Computed values

K2 Se4 Si1 Zn1 (#121) was studied in DFT (r2SCAN), where its total magnetic moment per atom equals 0.00 μB/atom.

Ag2 Ca1 Cl6 Hg1 (#148) was studied in r2SCAN+rVV10, where its total magnetic moment per atom equals 0.00 μB/atom.

Within DFT-PBE, B2 Ba1 C2 Ni2 (#139) is found to have a total magnetic moment per atom of 0.00 μB/atom.

Within DFT-PBE, B4 Ca1 Ti1 (#191) is found to have a total magnetic moment per atom of 0.00 μB/atom.

KSrPS4 (Pnma) was studied in r2SCAN+rVV10, where its total magnetic moment per atom equals 0.00 μB/atom.

Within hybrid DFT (HSE06), Al1 F6 Tl3 (#139) is found to have a total magnetic moment per atom of 0.00 μB/atom.

Bi1 Hg1 Mg1 Na1 (#216) was studied in DFT (r2SCAN), where its total magnetic moment per atom equals 0.00 μB/atom.

Within rev-vdW-DF2, Hf5 Sb1 Te4 (#38) is found to have a total magnetic moment per atom of 0.00 μB/atom.

Within r2SCAN+D4, rock-salt GeSe is found to have a total magnetic moment per atom of 0.00 μB/atom.

Be2 N2 Sr1 (#140) was studied in DFT (r2SCAN), where its total magnetic moment per atom equals 0.00 μB/atom.

Ba1 Ge2 Pt2 (#129) was studied in r2SCAN+rVV10, where its total magnetic moment per atom equals 0.00 μB/atom.

O11 Sb8 (#44) was studied in DFT (r2SCAN), where its total magnetic moment per atom equals 0.00 μB/atom.